First-principles data

formula	symmetry	experiment	method	remark	net magnetic moment [μB per atom]
cubic GaMo4S8	-	-	HSE06+D3	-	0.08
CePt	Cmcm	-	vdW-DF-cx	-	0.28
AlB2-type vanadium diboride	P6/mmm	-	MS2	-	0.00
monoclinic CuO	C2/c	-	rev-vdW-DF2	-	0.00
Zr3Al	Pm-3m	-	revPBE	-	0.00
L21 Ni2HfGa	-	-	DFT-PBEsol	-	0.00
HoRh	Pm-3m	-	vdW-DF3-opt2	4f moments left out	0.00
cubic ferroferric oxide	-	saturation moment per atom 0.586 μB (approximate)	DFT (LDA)	-	0.53
gamma′-tetrairon nitride	Pm-3m	saturation moment per atom 1.74 μB (γ' perovskite-type, powder, 80 K, saturation magnetization)	rVV10	-	1.96
K2FeGe3Se8	P21	-	LAK	-	0.00
ytterbium hexaboride	Pm-3m	-	DFT (LDA)	-	0.00
A15 vanadium-gallium	-	-	r²SCAN+D4	in its own antiferromagnetic order	0.00
cobalt bromide	P-3m1	-	revTPSS	it relaxed far from the starting structure; in its own antiferromagnetic order	0.00
L12 FePd3	Pm-3m	saturation moment per atom 1 μB (Cu3Au type, approximate value)	hybrid DFT (HSE06)	-	1.16
Fe2CoGa	F-43m	Fe2CoGa (L2_1, Fm-3m): saturation moment per atom 1.27 μB	HSE06+D3	-	1.79
europium oxysulfate	C2/c	-	revPBE+D3	-	1.33